Computed values

hybrid DFT (HSE06) run on TiY3Rb3S8 [R-3m] finished: theoretical band gap = 2.26 eV
hybrid DFT (HSE06) run on CrLi4SbPo2O12 [P1] finished: theoretical band gap = 1.00 eV